With r2SCAN+rVV10, we obtain for Dy2NaO6Ta (R3) a volume of 13.2 Å³ per atom.

Calculations on CuRhO2 (P63/mmc) with r2SCAN+U yield a calculated least direct gap of 1.46 eV.

With r2SCAN meta-GGA, we obtain for Sr2Hf7O16 (R-3) a density of 8.92 g/cm³, an energy above competing phases of 4 meV/atom and a cohesive energy of 7.48 eV/atom.

With r2SCAN meta-GGA, we obtain for the (010) surface of FeMo3S4 (P-1) a surface energy of 0.40 J/m².

Calculations on RaNiO3 (P63/mmc) with r2SCAN meta-GGA yield a formation energy of -1.90 eV per atom.

With Boltzmann equation in r2SCAN+U, we obtain for spinel Fe2O4Zn (temperature: 300) (remark: without scattering by spins) a mean lattice thermal conductivity in r2SCAN+U at 300 K of 19.9 W/(m K), a lattice thermal conductivity in its worst direction at 300 K by the Boltzmann equation in r2SCAN+U of 19.85 W/(m K) and a ratio of the best direction's lattice thermal conductivity to the worst's at 300 K by the Boltzmann equation in r2SCAN+U of 1.00. In experiments on Fe2O4Zn (Fd-3m), the thermal conductivity is 0.04 W/(cm K) (ceramic, 300 K, sintered at 1300 C, longitudinal heat flow).

Calculations on the (312) surface plane of MgS5Zn4 (I-4) with r2SCAN meta-GGA yield a surface energy of 0.57 J/m².

Calculations on BaCoO8S2 (C2/m) with r2SCAN+U yield a largest atomic moment of 2.63 μB, a magnetisation of 0.00 T and a lead of parallel spins over the best other order of -2 meV per magnetic atom.

Calculations on Bi12O20Ti (I23) (carriers: electrons) with HSE06 without spin-orbit coupling, over all directions yield an electron effective mass of 0.75 electron masses.

Calculations on CsAu9Ga16 (P4/mmm) with r2SCAN+rVV10, from the Fermi surface yield a mean plasma frequency of 4.96 eV.

Calculations on LaCuSi3 (I4mm) with DFT (PBEsol) yield a formation energy of -0.50 eV per atom.

Calculations on the (10-10) surface plane of HfP2Ta (P63/mmc) with r2SCAN meta-GGA yield a work function of 3.84 eV.

Calculations on the (111) surface of TiNbRu2 (Pm-3m) with r2SCAN meta-GGA yield a surface energy of 2.63 J/m².

With hybrid HSE06, at 300 K with vibrations, we obtain for GeO4Pt (P2/m) a volume at 300 K with vibrations by HSE06 of 10.08 Å³ per atom.

With r2SCAN meta-GGA, we obtain for AlMo2Si3 (P3112) a bulk modulus of 206 GPa.

With r2SCAN meta-GGA, we obtain for As3Nb4Se (P-6m2) a density of 7.94 g/cm³, an energy above competing phases of 31 meV/atom, a cohesive energy of 5.41 eV/atom and a states at Fermi level of 0.39 per eV per atom.

With r2SCAN+rVV10, we obtain for C8Cl2F2Mo2NO2 (Amm2) a volume of 13.0 Å³ per atom.

Calculations on AgIn (Pm-3m) with r2SCAN+rVV10 yield a magnetic moment of 0.00 μB per atom.

Calculations on TiFe5Si4 (R-3m) with r2SCAN meta-GGA yield a bulk modulus of 266 GPa.

Calculations on the (111) surface plane of CdLiSb (F-43m) with r2SCAN meta-GGA (remark: may be polar) yield a surface energy of 0.44 J/m².

With HSE06 hybrid DFT, we obtain for Li2TiS3 (C2/c) a calculated least direct gap of 2.04 eV.

With r2SCAN+rVV10, we obtain for MgSi2B2 (P-3m1) a volume of 12.2 Å³ per atom.

With r2SCAN meta-GGA, we obtain for B3BiC3PdSc2 (R3) a volume of 14.0 Å³ per atom.

Calculations on RaBa2SrCe3ThAs8 (C2/m) (temperature: 600, bands: hse06, carriers: holes, doping: 19) with strained cells' levels (r2SCAN, without spin-orbit coupling) yield a holes' deformation potential of 1.7 eV.

With DD-r2SCANH with spin-orbit coupling, we obtain for BiLaO4 (C2/c) an excess of the least direct gap over the band gap by DD-r2SCANH of 0.42 eV.

Calculations on GeTe (Pnma) with r2SCAN meta-GGA yield a calculated band gap of 0.58 eV. Measurements on GeTe (amorphous) find an optical gap of 0.5 eV (300 K, photon energy where absorption coefficient is 100 cm-1, optical absorption).

With r2SCAN+rVV10, we obtain for CsK2P (P63mc) a formation energy of -0.34 eV per atom.

With r2SCAN meta-GGA, we obtain for the (10-10) surface plane of InNOZn (P3m1) (remark: may be polar) a surface energy of 1.36 J/m².

Calculations on BiSe3Si (R-3) (temperature: 600, bands: hse06, carriers: electrons, doping: 19) with strained cells' stresses (r2SCAN+rVV10) yield a longitudinal modulus, as AMSET was given it of 47 GPa.

With r2SCAN meta-GGA, we obtain for K4Pt3S5 (P63/mcm) a formation energy of -0.98 eV per atom.

Calculations on Cs2Rb2TiO4 (P-1) with HSE06 hybrid DFT yield a calculated band gap of 3.72 eV.

Calculations on NbS4Ta (P-6m2) with vdW-DF-cx yield a magnetic moment of 0.00 μB per atom.